Simulation summary

We ran ωB97M-V//ωB97X-D3(BJ) on the gas-phase dissociative ionization e⁻ + Si(NEt2)(OMe)3 → Si(OMe)3⁺ + NEt2 + 2 e⁻ (remark: not checked against measurements) and found that its thermochemical reaction threshold ΔE(0 K) is 10.38 eV.
We ran DFT-PBEsol on wurtzite Al$_{0.83}$Sc$_{0.17}$N doped with 12.5% In on the cation sites (single-domain, fully relaxed Al$_{34}$Sc$_8$In$_6$N$_{48}$ supercell, one special quasi-random structure) (remark: not checked against measurements) and found that its elastic stiffness C$_{11}$ is 304 GPa, its elastic stiffness C$_{12}$ is 137 GPa, its elastic stiffness C$_{13}$ is 119 GPa, its elastic stiffness C$_{33}$ is 260 GPa and its elastic stiffness C$_{44}$ is 88 GPa.
When the loss of one H atom from adsorbed CH$_3$CH$_2$OH to the Mo(110) surface, leaving CH$_2$CH$_2$OH* and H*, at a bromine precoverage of 5.3 atoms per nm² (cell cross-section 1.12 nm^2) is calculated with harmonic transition-state theory on RPBE//rev-vdW-DF2 (remark: any barrier to entering the layer is left out), the log10 γ (reaction probability per gas-phase collision with the surface, no blocking by the layer, 300 °C) is -17.4.
We ran r²SCAN ΔSCF on H$_{\mathrm{i}}$ in ZrSiO$_4$ (space group I4$_1$/amd, no. 141) (charge -1, atom: Zr with 8 O at 2.13 to 2.29 Å, 4.1 Å from the defect) (remark: such values missed their lab check, which had only other elements) and found that its Zr 3d XPS chemical shift relative to the defect-free host is -0.55 eV, its initial-state Zr 3d binding-energy shift with respect to the pristine crystal is -0.52 eV and its final-state term of the Zr 3d CLS (referenced to the defect-free bulk) is -0.03 eV.
When the aqueous reaction Zr(OH)$_3$-OSi(OH)$_3$ + H$_3$PO$_4$ (Zr–O cleavage, Zr silicate cluster model) (3 additional explicit water molecules, 1 M etchant, pathway in which the metal first binds the incoming group) is calculated with LC-ωPBE-D3(BJ)/SMD//B3LYP-D4 (remark: this method missed its lab check; the metal has fewer neighbors than in many solids, so may react far more easily than its film; the metal may hold too few waters; ωB97M-V's barriers on metals are below measured ones; forms with a further bridge, which can be much lower, were left out), the effective activation Gibbs energy at 25 °C (maximum rise above the lowest preceding minimum, reactants included) is 52.4 kJ/mol and the log10 k (Eyring, per bond, k in s⁻¹, 25 °C, 1 M etchant) is 3.6.
When the gas-phase dissociation Ni(CO)2(NMe3)⁺ → Ni(CO)(NMe3)⁺ + CO is calculated with ωB97M-V//ωB97X-D3(BJ) (remark: not checked against measurements; far from the other functionals; the double hybrid and the other functionals disagree), the reaction energy for dissociation at 0 K is 0.81 eV.
We ran a mean-field microkinetic model on r²SCAN+rVV10//rev-vdW-DF2 (worse than guessing on published processes) on thermal atomic layer deposition of Ru on Ru(0001) from RuO$_4$ and SiH(CH$_3$)$_3$, with RuO$_4$ dosed first (doses: 10 Pa for 2 s then 100 Pa for 10 s, with 5 s purges) (remark: this model missed its lab check; no growth of Ru, with solid SiO2 favoured; that may be false, as this functional puts deposition too far uphill) and found that its net number of Ru atoms deposited per unit area per cycle at 100 °C is 0.00 atoms/nm², its net number of Ru atoms deposited per unit area per cycle at 300 °C is 0.00 atoms/nm² and its net number of Ru atoms deposited per unit area per cycle at 400 °C is 0.00 atoms/nm².
We ran HSE06 ΔSCF on r²SCAN+rVV10 geometries on a C atom (in C12H33N4Ti; bonded to 3 H and N; one of 4 alike) of reacted Ti(NEtMe)4 (turned into C12H33N4Ti (with H from the slab, on O)) on α-cristobalite SiO2(101) with 4.9 single silanols per nm² (coverage 0.61 per nm²) (remark: its lab check passed, but had no case like this; other products may be lower) and found that its C 1s core-level binding energy (CLBE, from the surface's pre-adsorption vacuum level, aligned to one measured peak) is 290.77 eV.
When the breaking of the Si-O bond in Si(CH$_3$)$_3$-OSi(CH$_3$)$_3$ with OH⁻ as the aqueous etching species (3 additional explicit water molecules, 1 M etchant, associative mechanism) is calculated with PBE0-D3(BJ)/SMD//B3LYP-D4 (remark: this method missed its lab check; the change with temperature is unreliable), the log10 k (Eyring, per bond, k in s⁻¹, 80 °C, 1 M etchant) is -2.9.
When an intermediate of the gas-phase silylation Rh(cod)Cp + SiH4 → Rh(SiH3)(cod) + CpH (singlet, whose only reacting bonds are the old Rh-C and the new Rh-Si; cod: 1,5-cyclooctadiene) is calculated with ωB97X-D3(BJ), the S − S(separated reactants) at 298 K and 1 bar is -140.0 J/(mol K), the length of the additional Rh-H bond between the two reactants is 1.56 angstrom, the MBO of the extra Rh–H bond between the two reactants is 0.74, the length of the additional C-Si bond between the two reactants is 2.82 angstrom, the MBO of the extra C–Si bond between the two reactants is 0.12 and the net charge of the first reactant fragment from Hirshfeld population analysis is 0.18 e.
When an isolated pair of neutral Fe and La atoms (lowest electronic state found, relative to the separate atoms) is calculated with scalar-relativistic CCSD(T) (remark: not checked against measurements), the E$_{int}$ at R = 1 Å is 136.6 eV, the E$_{int}$ at R = 1.1 Å is 80.96 eV, the E$_{int}$ at R = 1.2 Å is 48.00 eV, the E$_{int}$ at R = 1.3 Å is 27.96 eV and the E$_{int}$ at R = 1.4 Å is 15.53 eV.
When an ordered monolayer of the alkyne C8H6 (R-C≡CH → RCC* + ½ H2, R = phenyl) on bare Cu(111) is calculated with BEEF-vdW on rev-vdW-DF2 geometries (remark: this kind of calculation missed its lab check), the energetically most favorable coverage on a per-molecule basis (out of 3.64, 4.55 and 5.21) is 3.64 molecules/nm².
When electron-impact ion-pair formation from gas-phase CF$_3$OCH$_3$ giving CF$_3$OCH$_2$⁺ and H⁻ (parent molecule: methyl trifluoromethyl ether) is calculated with r²SCAN-D4//ωB97X-D3(BJ) (remark: not checked against measurements), the thermochemical reaction threshold ΔE(0 K) is 11.62 eV.
When the reactant complex of the gas-phase reaction Al(CH3CH(CH3)O)(CH3)2 + SiH3OH → Al(CH3CH(CH3)O)(OSiH3)(CH3) + CH4 (singlet; second reactant: a molecular model of a lone silanol, in its smallest model; surface modeled: silica) is calculated with ωB97X-D3(BJ), the H-C bond distance (bond that forms during the reaction) is 3.65 angstrom and the Mayer bond order (MBO) of the H–C bond created during the reaction is 0.00.
When the [In(C$_2$H$_8$N$_2$)$_2$(H$_2$O)$_2$]3+ cation in aqueous media (octahedral, singlet, ligand bound by 4 amine N; ligand, in any protonation state: ethylenediamine) is calculated with B3LYP-D4/C-PCM with no outer waters, the shortest bond length from In to the ligand's amine N is 2.252 Å, the longest bond length from In to the ligand's amine N is 2.272 Å and the length of the In–O(aqua) bond is 2.288 angstrom.
When Mg$_{\mathrm{i}}$ in ferroelectric TaLiO$_3$ is calculated with DD-RSH-CAM (remark: a lower state may be missing; the guest may have taken a host atom's site; a further charge may be stable; this method missed its lab check), the upper limit of the stable charge-state range is 2 e.
When Pt_5 cluster on the clean MgO(100) surface (energetically best arrangement flat on the substrate) is calculated with r²SCAN+rVV10 (remark: the program warned about an electronic state; the flat form may be barely stable, or a saddle), the r$_{min}$(Pt-Pt) within the cluster is 2.40 angstrom, the d$_{min}$(O_surf) is 2.05 angstrom, the net Bader charge of the cluster is -0.76 e, the Hirshfeld-partitioned net spin moment on the supported cluster is 0.1 μB and the cluster–substrate binding energy excluding the relaxation of the detached cluster (positive = bound) is 4.15 eV.
When the B$_{\mathrm{Ga}}$–O$_{\mathrm{As}}$ pair in ZB GaAs (charge -1, atom: B with 1 O at 1.31 Å and 2 As at 2.13 Å, part of the defect) is calculated with HSE06 ΔSCF on r²SCAN geometries (remark: such values missed their lab check, which had only other elements; one k-point can split like atoms by about 0.3 eV), the ΔE$_B$(B 1s) relative to B_Ga (q = 0) is 0.39 eV.
When Au$_{\mathrm{i}}$ in β-Si$_3$N$_4$ (space group P6$_3$/m, no. 176) (charge -2, spin 1/2, about Cs symmetry, nucleus: Si with 4 N at 1.69 to 1.75 Å, 3.17 Å from the atom with the most spin, mean of 2 alike) is calculated with DFT-HSE06 (remark: this charge is never the stable one; the isotropic part lacks core polarization), the Fermi-contact hyperfine coupling a for silicon-29 is -55.5 MHz and the ²⁹Si anisotropic hyperfine parameter b (with A∥ = a + 2b) is -2.90 MHz.
We ran B2GP-PLYP-D3(BJ)//ωB97X-D3(BJ) on the gas-phase dissociative electron attachment e⁻ + ZrCl2(OiPr) → ZrCl(OiPr) + Cl⁻ (remark: not checked against measurements; a ground state's spin is unsure) and found that its thermochemical reaction threshold ΔE(0 K) is 1.92 eV.
We ran r²SCAN on r²SCAN+rVV10 geometries on an N atom (bonded to 2 C and Si, and to Zr of the surface) of intact adsorbed SiMe3(NMe2) on ZrO$_2$($\bar{1}$11) (monoclinic, clean surface) (adsorbed at a surface density of 0.75 × 10¹⁴ per cm²) and found that its ground-state Bader charge of N is -1.48 e, its QTAIM charge of N in the presence of the core hole, including the hole's charge is -1.31 e and its increase in the adsorbate's Bader electron population with the core hole (an overestimate of the charge transfer) is 0.14.
We ran ωB97M-V/SMD//B3LYP-D4 on aqueous Si–N bond cleavage by HF and H$_3$O⁺ at a Si(OH)-NH corner site of the Si$_4$(NH)$_6$ cage model of silicon nitride (other corners H-terminated) (associative mechanism, not the lowest pathway located, 3 additional explicit waters, preformed etchant complex at 1 mol/L) (remark: this method missed its lab check; ωB97M-V's Si-N barriers are far below those from measured etch rates) and found that its effective activation Gibbs energy at 25 °C (maximum rise above the lowest preceding minimum, reactants included) is 15.8 kJ/mol.
When one Zn atom on free-standing graphene with a divacancy is calculated with rev-vdW-DF2 on r²SCAN+rVV10 geometries (remark: not checked against measurements), the through-sheet diffusion barrier from the deepest site is 2.76 eV.
When polar orthorhombic (Pca21) Hf0.5Zr0.5O2 with Fe on 18.8% of the cation sites and compensating vacancies on 4.69% of the O sites (stress-free, one quasi-random Hf13Zr13Fe6O61 cell) is calculated with DFT-HSE06 (remark: not checked against measurements; an electronic state is unsure), the K$_{VRH}$ is 188 GPa and the polycrystalline shear modulus in the Hill approximation is 86 GPa.